Calculated properties

Calculations on the reaction Ru(CH2CHCHCH2)(PhEt)* → Ru(CH2CHCHCH2)* + PhEt* on Ru(10-15) precovered with 5.9 CO per nm² (1.69 nm² cell, PhEt: ethylbenzene) with RPBE//rev-vdW-DF2 (remark: any barrier to entering the layer is left out; the saddle is mainly another motion than the bond's breaking) yield a transition-state energy referenced to the vapor-phase reactant of 0.13 eV. Calculations on the reaction Cu(Me-amd)* → Cu(CH3NC(CH3)NCH2)* + H* on Al-terminated θ-CuAl2(001) precovered with 2.2 Me-amd per nm² (1.83 nm² cell, Me-amd: N,N'-dimethylacetamidinate) with r2SCAN+rVV10//rev-vdW-DF2 (remark: the same calculation in rev-vdW-DF2 missed its lab check on clean surfaces' barriers; the layer has a lower arrangement that the search missed; the surface itself rearranges; the layer rearranges into a higher form than its reference, and a lower one may exist; any barrier to entering the layer is left out) yield a transition-state energy referenced to the vapor-phase reactant of -2.73 eV. Calculations on the surface reaction Mo(CH2CHCHCH2)3_ads → Mo(CH2CHCHCH2)2(CH2CHCHCH)_ads + H_ads on Mo(110) with 1.7 × 10¹⁴ cm⁻² of preadsorbed CH2CHCHCH2 (surface cell area 1.75 nm²) with RPBE//rev-vdW-DF2 (remark: any barrier to entering the layer is left out) yield a transition-state energy referenced to the vapor-phase reactant of 0.14 eV. With r2SCAN+rVV10//rev-vdW-DF2, we obtain for the reaction Ir(acac)(CO)2* → Ir(CO)2* + acac* on Ir(211) precovered with 1.6 acac per nm² (1.82 nm² cell, acac: acetylacetonate) (remark: the same calculation in rev-vdW-DF2 missed its lab check on clean surfaces' barriers; the layer has a lower arrangement that the search missed; the barrier may be too high, as the path starts above the reactants' lowest state; the layer rearranges into a higher form than its reference, and a lower one may exist; the search may have missed a lower arrangement of the layer) a transition-state energy referenced to the vapor-phase reactant of -3.74 eV and an ETS(covered) − ETS(clean), both relative to the gas phase of 1.25 eV. Calculations on the reaction AlCl3* → AlCl2* + Cl* on Al-terminated RuAl(100) precovered with 5.6 Cl per nm² (1.07 nm² cell) with rev-vdW-DF2 (remark: this method missed its lab check on clean surfaces' barriers; the saddle has no imaginary mode on a rigid slab; the search may have missed a lower arrangement of the layer; any barrier to entering the layer is left out) yield a transition-state energy referenced to the vapor-phase reactant of -1.49 eV. With rev-vdW-DF2, we obtain for *CH3CH2I → *CH3CHI + *H on Rh(111) predosed with fluorine to 9.9 atoms nm⁻² (surface cell area 1.01 nm²) (remark: this method missed its lab check on clean surfaces' barriers; any barrier to entering the layer is left out) a transition-state energy referenced to the vapor-phase reactant of -0.88 eV. Calculations on the reaction AlCl3* → AlCl2* + Cl* on Al-terminated γ-TiAl(110) precovered with 6.6 I per nm² (surface cell area 1.37 nm²) with RPBE//rev-vdW-DF2 (remark: the barrier may be far too high, as the path may not begin at the reactant's lowest pose; the surface itself rearranges; may include a further rebuilding of the surface; any barrier to entering the layer is left out) yield a transition-state energy referenced to the vapor-phase reactant of 1.06 eV. With rev-vdW-DF2, we obtain for the surface reaction SiH4_ad → SiH3_ad + H_ad on Si-terminated MoSi2(112) (tetragonal phase) in the presence of 8.1 coadsorbed Cl per nm² (surface cell area 1.24 nm²) (remark: this method missed its lab check on clean surfaces' barriers; the layer has a lower arrangement that the search missed; the surface itself rearranges; the layer rearranges into a higher form than its reference, and a lower one may exist; may include a further rebuilding of the surface; a lower path, on which other bonds change too, may exist) a transition-state energy referenced to the vapor-phase reactant of 0.98 eV and an ETS(covered) − ETS(clean), both relative to the gas phase of 0.75 eV.